We ran r²SCAN on HSE06 geometries on the B_N defect in BN in #216 (charge 0, spin 1, about Cs symmetry, nucleus: B with 3 N at 1.53 to 1.57 Å and 1 B at 1.66 Å, 1.66 Å from the atom with the most spin) (remark: the ground state is unsure) and found that its e²qQ/h for ¹¹B is -1.06 MHz and its local spin population from Voronoi analysis is 0.136 electrons.